According to PBE, rhombohedral GaMo$_{4}$Se$_{8}$ has an energy of formation of -0.59 eV per atom.
At the r²SCAN level, AgMgPb (F$\bar{4}$3m) shows an energy of formation of -0.07 eV per atom.
At the r²SCAN level, Ca$_{4}$HgLa$_{2}$Sr (P4/mmm) shows an energy of formation of -0.12 eV per atom.
At the r²SCAN level, barium hexafluorohafnate (Cmme) shows an energy of formation of -4.18 eV per atom.
At the r²SCAN level, CsGe$_{2}$Rh$_{4}$Zn$_{2}$ (P4/mmm) shows an energy of formation of -0.38 eV per atom.
According to r²SCAN, Ba5Bi3 (P63/mcm) (no spin) has an energy of formation of -1.12 eV per atom.
At the r²SCAN+rVV10 level, platinic bromide (P2$_{1}$/c) shows an energy of formation of -0.31 eV per atom. Experimentally, PtBr4 (Pbca) has a formation enthalpy of -156.5 kJ/mol (298 K).
At the r²SCAN level, B2 InY shows an energy of formation of -0.60 eV per atom.
According to r²SCAN+rVV10, PdRuF6 (R-3) has an energy of formation of -1.80 eV per atom.
At the r²SCAN level, AgAl$_{2}$NaS$_{4}$ (I$\bar{4}$) shows an energy of formation of -1.16 eV per atom.
According to r²SCAN, EuMgPb (Pnma) has an energy of formation of -0.59 eV per atom.
At the r²SCAN+rVV10 level, I$_{6}$K$_{3}$Lu (C2) shows an energy of formation of -1.59 eV per atom.
According to r²SCAN+rVV10, layered perovskite Li$_{2}$O$_{7}$SrTa$_{2}$ (I4/mmm) has an energy of formation of -3.09 eV per atom.
According to r²SCAN+rVV10, K$_{4}$Rb$_{2}$S$_{3}$ (Amm2) has an energy of formation of -1.26 eV per atom.
According to r²SCAN, MnPdCuGe (I-4m2) has an energy of formation of -0.21 eV per atom.
At the HSEsol level, BeGaBS4 (I-4) shows an energy of formation of -0.82 eV per atom.